{"formula": "ordered AgTa0.5Nb0.5O3", "sg": "R3", "case": "(0001)-plane biaxial strain: -1%", "xc": "rev-vdW-DF2", "strain-induced change in total energy [meV per atom]": 1.903, "mean biaxial stress (tension positive) [GPa]": -2.520}